Computed values

[MS1] CaLaIrGa [#38]: computed VBM–CBM gap = 0.00 eV
[DFT (LDA)] Mo₄Cr [#87]: average DOS within approximately ±0.2 eV of the Fermi level = 0.715 states/eV per atom
[SOGGA] BaSr₂GaO [#123]: lowest zone-centre optic mode frequency (negative when imaginary) = 54.88 cm-1
[SCAN+rVV10] Rb2AsF5 [I4mm] (remark: doubtful): electron effective mass = 3.12 m_e
[DFT (LDA)] MnCo₂Sn [#225], under biaxial strain of -3% in the (001) plane: computed VBM–CBM gap = 0.00 eV
[hybrid DFT (HSE06)] TiV2WN4 [P3m1]: computed VBM–CBM gap = 0.00 eV
[AM05] Hf2TaWSi2 [P-4m2]: average DOS within approximately ±0.4 eV of the Fermi level = 0.403 states/eV per atom
[SOGGA11-X] In₂GaAl₃As₆ [#21]: computed VBM–CBM gap = 3.19 eV
[DFT (r2SCAN)] YZr₂N₃ [#164]: lattice parameter a = 3.298 angstrom, lattice constant c = 8.132 angstrom, crystal density = 6.792 g cm⁻³, mean nearest-neighbour distance = 2.317 angstrom
[DFT-PBEsol] Ba2GaVO6 [Fm-3m]: cell volume per atom = 12.1 Å^3/atom
[DFT (r2SCAN)] BaPbHf2O6 [Imm2]: formation energy from the elements = -3.30 eV/atom
[DFT (r2SCAN)] CuMoO4-III [P-1], -3% biaxial strain in the (010) plane (remark: not the ground state; doubtful: two programs disagree under PBEsol): net magnetic moment μ = 0.17 μ_B/atom
[DFT (r2SCAN)] Sn₂Ge₂SSe₃ [#160] (remark: without LO-TO splitting): maximum zone-center phonon frequency (no LO-TO splitting) = 242 cm-1
[SCAN] ZrRuAl₂ [#216]: cell volume per atom = 15.8 Å^3/atom
[PBEsol+D3(BJ)] Mg₃CdSe₄ [#166], with the lattice vectors of Mg₃ZnSe₄: computed minimum direct band gap = 1.599 eV
[DFT-PBEsol] AgCuO₂ [#53]: electrical resistivity at 300 K = 72.4 μΩ-cm
[HSEsol] MgVGe [#129], P = 4 GPa: average DOS within approximately ±0.2 eV of the Fermi level = 0.414 states/eV per atom
[PBEsol+DMFT] Sr₂NiAuP₂ [#187]: largest screened d-shell local moment in the paramagnetic phase = 0.179 μB, largest equal-time local magnetic moment of any d shell = 0.961 μB, quasi-particle mass in units of the bare band mass = 1.492
[HSEsol] MgCd₂Zn₂S₅ [#44]: cell volume per atom = 21.9 Å^3/atom
[PET-MAD-S 1.6 (machine-learned potential)] La₄Y₄BiSb₃ [#107]: cell volume per atom = 31.4 Å^3/atom
[DFT (LDA)] L12 Pd₃Sn, under biaxial strain of -0.75% in the (111) plane: E_strain = 1.794 meV atom⁻¹, average of the two in-plane principal stresses (tension taken as positive) = -2.589 GPa
[DFT (r2SCAN)] Hf₂ScN [#194], under uniaxial strain of -2.4% in the [112̄0] direction: cell volume per atom = 17.4 Å^3/atom
[WC] YRhF6 [R-3] (remark: doubtful): electron effective mass = 1.44 m_e
[hybrid DFT (HSE06)] YAgSSe [#35] (remark: without LO-TO splitting): maximum zone-center phonon frequency (no LO-TO splitting) = 293 cm-1
[Stillinger-Weber (force field)] Cd4Hg2S3TeSe2 [Cm], -1.2% biaxial strain in the (001) plane: cell volume per atom = 26.8 Å^3/atom
[hybrid DFT (HSE06)] Mg2SeTe [R-3m], -1.6% biaxial strain in the (0001) plane: computed minimum direct band gap = 2.067 eV
[DFT (r2SCAN)] WRu₃N₄ [#25]: crystal density = 11.10 g cm⁻³, mean nearest-neighbour distance = 2.073 angstrom, lattice parameter a = 2.744 angstrom, lattice parameter b = 5.856 angstrom, lattice constant c = 5.054 angstrom, average distance from the Ru site to its 6 nearest neighbors = 2.264 angstrom
[DFT-PBEsol] ScMnFe₄ [#216]: bulk modulus = 174 GPa
[DFT-PBEsol] La₂Pd₂GeAs [#187]: computed VBM–CBM gap = 0.00 eV
[rev-vdW-DF2] rhombohedral Bi2Te3 [R-3m], -3% uniaxial strain along [11-20]: computed VBM–CBM gap = 0.33 eV; vs experiment: unstrained Bi2Te3 (R-3m): band gap = 0.15 eV (0 K)
[DFT-PBEsol] CdIrNiPb [#216] (remark: without LO-TO splitting): maximum zone-center phonon frequency (no LO-TO splitting) = 155 cm-1
[PET-MAD-S 1.6 (machine-learned potential)] MgWS₄ [#13], under biaxial strain of -1.5% in the (100) plane (remark: without LO-TO splitting): maximum zone-center phonon frequency (no LO-TO splitting) = 467 cm-1